DFT results

Formula & Symmetry & Method & Remark & Result \\
\hline
MgInAlS4 & I-4 & PET-OMAD-S (machine-learned potential) & - & C$_{44}$ 28.17 GPa; highest Gamma-point phonon wavenumber of the calculated cell 441.8 cm^-1; Poisson's ratio ν$_{H}$ in the Hill approximation 0.290; aggregate compressional wave velocity V$_{P}$ 4.298 km/s; v$_{t}$ (polycrystal) 2.339 km/s; Debye characteristic temperature from elastic data 271.5 K \\
W$_{3}$Ge$_{4}$ & I4/mmm & DFT-r2SCAN & - & C$_{44}$ 184.4 GPa; Poisson's ratio ν$_{H}$ in the Hill approximation 0.203; aggregate compressional wave velocity V$_{P}$ 5.577 km/s; v$_{t}$ (polycrystal) 3.405 km/s; Debye characteristic temperature from elastic data 452.7 K \\
TlGeSbBr$_{6}$ & P312 & PET-OMat-S (machine-learned potential) & - & C$_{44}$ 5.12 GPa; Poisson's ratio ν$_{H}$ in the Hill approximation 0.332; aggregate compressional wave velocity V$_{P}$ 2.123 km/s; v$_{t}$ (polycrystal) 1.064 km/s; Debye characteristic temperature from elastic data 105.6 K \\
AgTlGeCl6 & P312 & SevenNet-l3i5 (machine-learned potential) & - & C$_{44}$ 4.91 GPa; Poisson's ratio ν$_{H}$ in the Hill approximation 0.406; aggregate compressional wave velocity V$_{P}$ 2.462 km/s; v$_{t}$ (polycrystal) 0.981 km/s; Debye characteristic temperature from elastic data 106.3 K \\
W$_{2}$GaAlY$_{2}$O$_{12}$ & P$\bar{3}$ & PET-OMAD-S (machine-learned potential) & - & C$_{44}$ 64.28 GPa; Poisson's ratio ν$_{H}$ in the Hill approximation 0.221; aggregate compressional wave velocity V$_{P}$ 5.269 km/s; v$_{t}$ (polycrystal) 3.152 km/s; Debye characteristic temperature from elastic data 464.3 K \\
GaTl$_{2}$LiF$_{6}$ & P$\bar{3}$m1 & PET-MAD-S 1.6 (machine-learned potential) & - & C$_{44}$ 2.76 GPa; Poisson's ratio ν$_{H}$ in the Hill approximation 0.371 \\
Sr2SF2 & P-3m1 & PET-MAD-S 1.6+D3(BJ) (machine-learned potential) & - & C$_{44}$ 40.57 GPa; Poisson's ratio ν$_{H}$ in the Hill approximation 0.260; aggregate compressional wave velocity V$_{P}$ 5.281 km/s; v$_{t}$ (polycrystal) 3.010 km/s; Debye characteristic temperature from elastic data 363.7 K \\
InAu$_{2}$Hf & P4/mmm & SevenNet-l3i5 (machine-learned potential) & doubtful: it relaxed to a cell whose proportions differ from the given one's by over 8% & C$_{44}$ 7.21 GPa; Poisson's ratio ν$_{H}$ in the Hill approximation 0.456; aggregate compressional wave velocity V$_{P}$ 2.802 km/s; v$_{t}$ (polycrystal) 0.794 km/s; Debye characteristic temperature from elastic data 99.38 K \\